{"formula": "gaseous BCl2(NCO)", "case": "name: dichloro(isocyanato)borane", "xc": "binary-encounter-Bethe (BEB) theory on G0W0 levels//ωB97X-D3(BJ)", "remark": "not checked against measurements", "total electron impact ionisation cross-section at 100 eV [Å²]": 12.2, "total electron impact ionisation cross-section at 200 eV [Å²]": 9.83, "total electron impact ionisation cross-section at 500 eV [Å²]": 5.84, "total electron impact ionisation cross-section at 1000 eV [Å²]": 3.56}
{"formula": "gaseous SiF3I", "case": "name: trifluoroiodosilane", "xc": "binary-encounter-Bethe (BEB) theory on G0W0 levels//ωB97X-D3(BJ)", "remark": "not checked against measurements", "total electron impact ionisation cross-section at 100 eV [Å²]": 9.98, "total electron impact ionisation cross-section at 200 eV [Å²]": 8.33, "total electron impact ionisation cross-section at 500 eV [Å²]": 5.14, "total electron impact ionisation cross-section at 1000 eV [Å²]": 3.19}